Calculated properties

[r2SCAN meta-GGA] Si15N19 (C2/m): CBM effective mass = 1.75 m₀
[r2SCAN+rVV10] zinc-blende manganese monotelluride: CBM effective mass = 1.33 m₀
[r2SCAN meta-GGA] scheelite-type calcium molybdenum oxide: CBM effective mass = 3.02 m₀
[r2SCAN+rVV10] tin hexathiohypodiphosphate (No. 148): CBM effective mass = 0.97 m₀
[r2SCAN+D4] molybdic anhydride (No. 14): CBM effective mass = 0.89 m₀
[r2SCAN meta-GGA] TlLaO2 (thallium lanthanum oxide) (No. 166): CBM effective mass = 0.67 m₀
[r2SCAN meta-GGA] NaTiON (No. 59): CBM effective mass = 0.38 m₀
[r2SCAN meta-GGA] CsNaCd3O4 (Cm): CBM effective mass = 0.27 m₀
[r2SCAN meta-GGA] CaGaAlO4 (calcium gallium aluminum oxide) (No. 1): CBM effective mass = 0.43 m₀
[r2SCAN+U+rVV10] InCrO3 (indium chromium oxide) (No. 161): CBM effective mass = 0.41 m₀
[r2SCAN meta-GGA] BaZn2ThO5 (P4/mmm): CBM effective mass = 0.34 m₀
[r2SCAN meta-GGA] thallium hexafluorogermanate (No. 164): CBM effective mass = 0.59 m₀
[r2SCAN meta-GGA] Ba8HfSn7O24 (barium hafnium tin oxide) (No. 139): CBM effective mass = 0.26 m₀
[HSE06 with spin-orbit coupling where it matters] RaBaZnN2 (radium barium zinc nitride) (No. 123), carriers: both: CBM effective mass = 0.67 m₀
[r2SCAN meta-GGA] NaLaTiO4 (P4/nmm): CBM effective mass = 0.92 m₀
[r2SCAN+D4] AlGeTe3 (No. 148): CBM effective mass = 0.33 m₀
[r2SCAN meta-GGA] Sb2S2BrCl (No. 26): CBM effective mass = 0.57 m₀
[HSE06 with spin-orbit coupling where it matters] barium hydride iodide (No. 129), carriers: electrons: CBM effective mass = 0.47 m₀
[r2SCAN meta-GGA] SrCaGaSbO6 (R3): CBM effective mass = 0.39 m₀
[GGA-PBE] TlSbS2 (C2/c): CBM effective mass = 0.69 m₀
[HSE06 with spin-orbit coupling where it matters] LiGeBr3 (No. 161), carriers: both: CBM effective mass = 1.06 m₀
[r2SCAN+rVV10] Sr3In2As4 (strontium indium arsenide) (No. 15): CBM effective mass = 0.20 m₀
[r2SCAN+rVV10] Ca2SnAsBr5 (No. 156): CBM effective mass = 0.17 m₀
[r2SCAN+D4] BiCl3 (Immm): CBM effective mass = 0.24 m₀
[r2SCAN+rVV10] Cu3GaTe2I2 (No. 115): CBM effective mass = 0.17 m₀
[r2SCAN meta-GGA] SrGa2N2 (R-3m): CBM effective mass = 0.18 m₀
[r2SCAN meta-GGA] Ge2SiC3 (Cmc21): CBM effective mass = 0.33 m₀
[r2SCAN meta-GGA] beta-GaSe (P63/mmc): CBM effective mass = 0.18 m₀; vs expt.: electron mass 0.5 m_e (hexagonal, in the basal plane)
[r2SCAN+rVV10] α-tin(II) tungstate: CBM effective mass = 1.87 m₀
[r2SCAN+D4] alpha-germanium(II) selenide: CBM effective mass = 0.28 m₀
[r2SCAN meta-GGA] Ag2ZrTeO6 (No. 148): CBM effective mass = 0.36 m₀
[r2SCAN+rVV10] ordered GaAs0.75P0.25 (No. 215): CBM effective mass = 0.09 m₀; vs expt.: GaAs0.75P0.25 (alloy, F-43m): electron mass 0.15 m_e (5.7e+18 carriers per cm³, 300 K, n-type, reflectivity and Faraday rotation)